Computed values

Au4GaAl7 (R3m, no. 160); r2SCAN; density of states within about 0.4 eV of the Fermi level 0.281 states/eV per atom
RuCo2NiSi8 (P2/m, no. 10), -3.6% biaxial strain in (100), no Poisson relaxation; r2SCAN; density of states within about 0.4 eV of the Fermi level 0.299 states/eV per atom
MnFe3 (C2/m, no. 12), +4.5% uniaxial deformation along [001], cell otherwise fixed; RPBE; density of states within about 0.4 eV of the Fermi level 1.161 states/eV per atom; largest spin moment on one atom 2.248 μB
Sr3CuFe2O6 (P4/mmm), +1.5% uniaxial strain along [100]; PBE; density of states within about 0.4 eV of the Fermi level 0.382 states/eV per atom; spin polarisation near the Fermi level -60.04 %; largest spin moment on one atom 3.026 μB; energy relative to the unstrained cell 1.658 meV/atom; uniaxial stress, positive in tension 2.616 GPa
TiTaO4 (Pmn21); vdW-DF; density of states within about 0.4 eV of the Fermi level 0.474 states/eV per atom; spin polarisation near the Fermi level 48.63 %; largest spin moment on one atom 0.546 μB
HfNbTi2O8 (Pm, no. 6), applied [100]–[010] shear of +2.4%; RPBE (remark: doubtful); density of states within about 0.4 eV of the Fermi level 0.325 states/eV per atom; spin polarisation near the Fermi level 43.88 %
MnFe2CoNi12 (R-3m); r2SCAN; density of states within about 0.4 eV of the Fermi level 0.680 states/eV per atom; spin polarisation near the Fermi level -55.72 %; largest spin moment on one atom 3.546 μB
NbMoCo2Si2 (Pmn21, no. 31); PBE; density of states within about 0.4 eV of the Fermi level 0.659 states/eV per atom